Computed values

m-ZrO2 (001) slab in vacuum (P21/c, 6 cation layers), 1 Sn (on Zr) per 54 Å² 2×1 cell, clean faces, dopants in the first cation layer
functional: r2SCAN+rVV10
remark: not checked against measurements
mean Sn ECoN: 4.8
average nearest-neighbor bond length of Sn: 2.029 Å
average Bader charge of Sn: 2.45 e
mean change in the vectors of bonds distant from the dopant sites: 0.01 Å

one Zr atom on free-standing monolayer 1H-MoTe2 with one Mo vacancy
functional: r2SCAN+rVV10
remark: this method missed its lab check
binding energy at the most stable site, relative to the free atom (positive = bound): 10.90 eV
penetration transition-state energy vs. free atom: -4.47 eV
lowest-energy-site energy with respect to bulk zirconium: -4.94 eV
relative energy of the pass-through transition state (zero: Zr atom in its bulk): 1.49 eV
energy of the most strongly bound site measured from the adatom state on the pristine sheet: -8.65 eV
energy at the through-sheet saddle point with respect to an adatom on the defect-free sheet: -2.22 eV

a-InGaO (In:Ga = 2:1), O atom (bonded to 2 In and 2 Ga at 1.90 to 2.22 Å), defect-free quenched configuration #8
functional: r²SCAN
remark: such values missed their lab check; a learned potential made the glass
¹⁷O quadrupole coupling constant (C_Q): 2.50 MHz
quadrupolar asymmetry: 0.83

Ir(111), with a quarter layer of O in fcc hollows (2×2), In atom (bonded to 3 Cl, and to 3 Ir of the surface) of intact adsorbed InCl3, coverage 0.98 per nm²
functional: r2SCAN ΔSCF on r2SCAN+rVV10 geometries
remark: its lab check passed, but had no case like this; partly dissociated, with a bond stretched by over 18%; its calibration, in a metal, may not carry over
In 3d5/2 core-level binding energy (CLBE, Fermi-level reference, aligned to one measured peak): 444.16 eV

the reactant complex of the gas-phase silylation Ta(CH3)3Cl2 + Si2H6 → Ta(SiH3)(CH3)2Cl2 + SiH3CH3, singlet
functional: r2SCAN-D4//ωB97X-D3(BJ)
remark: not checked against measurements
298 K enthalpy referenced to the isolated reactants: -5.3 kJ/mol

α-cristobalite SiO2 (101) with silanol number αOH = 4.9 nm⁻² (single silanols), Hf atom (in a molecule with no bond to the surface; bonded to 2 Cl and 10 C) of intact adsorbed HfCp2Cl2, θ = 0.61 nm⁻²
functional: r2SCAN+rVV10
Hf-Cl bond length (min): 2.39 Å
d_max(Hf–Cl): 2.44 Å
Hf-C bond length (min): 2.47 Å
d_max(Hf–C): 2.54 Å
z − z(top heavy atom of the adsorbate-free surface): 3.1 Å

(2×2) reconstruction of clean GaAs(111)A, reaction H2S(g) → SH* + H* (dissociative adsorption; SH goes to the Ga atom and H to the As atom) at two bonded surface atoms (bare Ga and bare As), surface cell area 1.66 nm²
functional: transition-state theory on rev-vdW-DF2//r2SCAN+rVV10
remark: r2SCAN+rVV10 missed its lab check on barriers
decadic logarithm of the rate per available site in 1/s, from the gas phase over the barrier, at 1 Torr and 400 °C: 0.0
decadic logarithm of the rate per available site in 1/s, from the gas phase over the barrier, at 1 Torr and 550 °C: 0.5
decadic logarithm of the rate per available site in 1/s, from the gas phase over the barrier, at 1 Torr and 700 °C: 0.9
base-10 logarithm of the rate constant (s⁻¹) at 400 °C, with the adsorbed state as the initial state: 7.5
base-10 logarithm of the rate constant (s⁻¹) at 550 °C, with the adsorbed state as the initial state: 8.2
base-10 logarithm of the rate constant (s⁻¹) at 700 °C, with the adsorbed state as the initial state: 8.8

Si3H8* on Ni/Si-terminated NiSi(111) bearing 1.9 pre-adsorbed 1-dimethylamino-2-propoxide (dmap) ligands per nm², 1.54 nm² cell, dmap: 1-dimethylamino-2-propoxide
functional: r2SCAN+rVV10//rev-vdW-DF2
remark: the same calculation in rev-vdW-DF2 missed its lab check on clean surfaces; an adsorbed state may be short-lived; it may split as it lands; the layer has a lower arrangement that the search missed; the clean surface's cell may differ in width
adsorption energy difference from the bare surface (positive if weaker): 0.21 eV

rhombohedral LaAlO3 (space group R-3c), Li on Al's site
functional: r²SCAN
no. of unpaired e⁻ (charge 0): 0.0
no. of unpaired e⁻ (charge -1): 1
no. of unpaired e⁻ (charge -2): 0.0

interstitial F in the subsurface of Al-terminated NiAl(100), F adlayer at 4.5 at./nm² (3 at./cell), most weakly held atom buried at its energetically preferred site no more than 2.15 Å down, rest of the layer still on the surface
functional: rev-vdW-DF2
remark: metastable, as a structure with another adatom moved lies lower
frozen-host frequency of the lowest-lying of the three vibrational modes of the fluorine atom: 160 cm^-1
intermediate frequency among the three frozen-host vibrational modes of the fluorine atom: 325 cm^-1
largest of the three fluorine vibration frequencies in the rigid-lattice approximation: 356 cm^-1

interstitial chlorine in low-density amorphous InGaZnO4 (4.75 g/cm³), site where it sits as a chloride ion in charge state -1, Cl bonded to In at 2.60 Å and Zn at 2.71 Å, EF at the CBM, relative to ½Cl2
functional: HSE06
remark: a learned potential made the glass; not checked against measurements; one site in one model
formation energy in charge state -1: -1.47 eV

extra Pt atom in organosilicate glass (SiCOH) with CH2 as a quarter of its bridges, q = 0, ensemble mean over amorphous models, lowest-energy site in each
functional: r2SCAN+rVV10 on r2SCAN geometries
remark: not checked against measurements; the glass is a bond-switching model
incorporation energy with respect to bulk Pt: 2.33 eV
solution energy referenced to the isolated Pt atom: -3.78 eV

gaseous IrCp(CO)(NMe3), name: carbonyl(cyclopentadienyl)(trimethylamine)iridium
functional: G0W0@ωB97X-D3(BJ)//ωB97X-D3(BJ)
remark: not checked against measurements
binding energy of occupied level 13 counted down from the HOMO, degenerate levels counted once: 14.1 eV
binding energy of occupied level 14 counted down from the HOMO, degenerate levels counted once: 14.6 eV
binding energy of occupied level 15 counted down from the HOMO, degenerate levels counted once: 14.7 eV
binding energy of occupied level 16 counted down from the HOMO, degenerate levels counted once: 14.8 eV
binding energy of occupied level 17 counted down from the HOMO, degenerate levels counted once: 16.6 eV
binding energy of occupied level 18 counted down from the HOMO, degenerate levels counted once: 17.0 eV

CH3CH2I adsorbed on Mo(110) precovered with 2.3 (Cp) per nm², 1.75 nm² cell
functional: rev-vdW-DF2
d(I_ads–Mo_surf), shortest: 2.83 Å
adsorbate C–H bond length: 1.10 Å
intramolecular C–C bond length of the adsorbed species: 1.50 Å
adsorbate C–I bond length: 2.38 Å

HfZrO4 (space group Pc), Cr dopant on a Hf site, polar orthorhombic phase, Hf and Zr in alternate (001) planes, charge 0, spin 1, about C1 symmetry, nucleus: Hf with 7 O at 2.03 to 2.40 Å, 3.48 Å from the atom with the most spin
functional: DD-PBE0 on HSE06 geometries
Voronoi atomic spin population ρ: 0.001 electrons

ZB InP, N dopant on a P site adjacent to P on the In site, charge 0, atom: P with 3 P at 2.26 Å, part of the defect
functional: r²SCAN
ground-state q_Bader(P): 0.12 e
change in P Bader charge relative to the perfect crystal: 0.94 e